First-principles data

When C4HfMoSi2 (#156) (-1% (0001) biaxial strain) is calculated with PBEsol, the energy relative to the unstrained cell is 3.069 meV/atom and the mean in-plane stress, positive in tension is -3.968 GPa.
When cubic GaN (-0.8% (001) biaxial strain) is calculated with r2SCAN, the energy relative to the unstrained cell is 1.292 meV/atom and the mean in-plane stress, positive in tension is -2.191 GPa.
When mazorite (Ba3O8P2) (strained +6.75% in shear between [1-100] and [11-20]) is calculated with AM05, the energy relative to the unstrained cell is 6.191 meV/atom and the shear stress is 2.023 GPa.
We ran MACE-MPA-0 (machine-learned potential) on ZnCrF6 (R-3) (+2.4% uniaxial strain along [0001]) and found that its energy relative to the unstrained cell is 1.503 meV/atom and its uniaxial stress, positive in tension is 1.567 GPa.
When Ga3AlAs2Sb2 (R3m) (+2% uniaxial strain along [1-100]) is calculated with PBEsol, the energy relative to the unstrained cell is 2.374 meV/atom and the uniaxial stress, positive in tension is 1.585 GPa.
When ordered In0.25Al0.75As (#215) (uniaxial [001] strain of -0.8%) is calculated with r2SCAN, the energy relative to the unstrained cell is 0.350 meV/atom and the uniaxial stress, positive in tension is -0.570 GPa.
We ran SevenNet-l3i5+D3(BJ) (machine-learned potential) on S2Se4Sn3 (#156) (uniaxial [0001] strain of -1%) and found that its energy relative to the unstrained cell is 0.168 meV/atom and its uniaxial stress, positive in tension is -0.220 GPa.
We ran r2SCAN on In4AlAs4Sb (R3m) (+2.25% shear strain between [1-100] and [11-20]) and found that its energy relative to the unstrained cell is 1.479 meV/atom and its shear stress is 0.735 GPa.
We ran PET-OMAD-S+D3(BJ) (machine-learned potential) on Se2Te (#5) (-2.25% (010) biaxial strain) (remark: doubtful: it relaxed to a cell whose proportions differ from the given one's by over 8%) and found that its energy relative to the unstrained cell is -8.404 meV/atom and its mean in-plane stress, positive in tension is -1.203 GPa.
When Cu2SiS3 (Cmc21) (+2.25% biaxial strain in the (010) plane) is calculated with r2SCAN-L, the energy relative to the unstrained cell is 7.738 meV/atom and the mean in-plane stress, positive in tension is 3.164 GPa.
We ran HSE03 on AsB4N2P (#156) (strained +1.5% in shear between [11-20] and [0001]) and found that its energy relative to the unstrained cell is 1.017 meV/atom and its shear stress is 2.378 GPa.
When ordered In0.5Al0.5N (#166) (+0.8% (11-20) biaxial strain) is calculated with PET-MAD-S 1.6+D3(BJ) (machine-learned potential), the energy relative to the unstrained cell is 1.970 meV/atom and the mean in-plane stress, positive in tension is 3.800 GPa.
We ran r2SCAN on Ca3GeO8Sr3 (#12) (-3% (001) biaxial strain) and found that its energy relative to the unstrained cell is 22.71 meV/atom and its mean in-plane stress, positive in tension is -8.476 GPa.
When AsIrTe (#31) ((100) biaxial strain, ε∥ = +2%, ε⊥ = 0) is calculated with rSCAN, the energy relative to the unstrained cell is 16.49 meV/atom and the mean in-plane stress, positive in tension is 6.053 GPa.
We ran PBEsol on NaSeTeY (#24) (-0.8% (001) biaxial strain) (remark: doubtful: it relaxed to a cell whose proportions differ from the given one's by over 8%) and found that its energy relative to the unstrained cell is 0.926 meV/atom and its mean in-plane stress, positive in tension is -0.582 GPa.
When alpha-Ti (#194) (strained +5.4% in shear between [0001] and [11-20]) is calculated with GFN1-xTB (tight binding), the energy relative to the unstrained cell is 7.645 meV/atom and the shear stress is 2.459 GPa.
We ran PBEsol on B2PSb (#160) ((11-20) biaxial strain, ε∥ = +4.5%, ε⊥ = 0) and found that its energy relative to the unstrained cell is 56.47 meV/atom and its mean in-plane stress, positive in tension is 12.54 GPa.
When Ba2IrO4 (#139) (uniaxial [110] strain of -1.5%) is calculated with MACE-MPA-0 (machine-learned potential), the energy relative to the unstrained cell is 1.475 meV/atom and the uniaxial stress, positive in tension is -1.991 GPa.
We ran r2SCAN on Li2O4PTl (#121) (uniaxial [100] strain of -1.5%) and found that its energy relative to the unstrained cell is 0.360 meV/atom and its uniaxial stress, positive in tension is -0.612 GPa.
We ran PBEsol on C2SiTi (#160) ((0001) biaxial strain, ε∥ = +2%, ε⊥ = 0) and found that its energy relative to the unstrained cell is 12.79 meV/atom and its mean in-plane stress, positive in tension is 8.486 GPa.
When C4HfSiTi2 (#156) (+0.8% (0001) biaxial strain) is calculated with PBEsol, the energy relative to the unstrained cell is 1.159 meV/atom and the mean in-plane stress, positive in tension is 1.796 GPa.
We ran r2SCAN on rock salt SeSn (#225) (uniaxial [111] strain of -4.5%) and found that its energy relative to the unstrained cell is 8.787 meV/atom and its uniaxial stress, positive in tension is -2.208 GPa.
When A-La2O3 (uniaxial [1-100] strain of +1%) is calculated with vdW-DF-cx, the energy relative to the unstrained cell is 0.564 meV/atom and the uniaxial stress, positive in tension is 1.116 GPa.
When C3Si2Ti (#156) (ε = -3% along [0001], all other strain components zero) is calculated with TM, the energy relative to the unstrained cell is 14.07 meV/atom and the uniaxial stress, positive in tension is -13.53 GPa.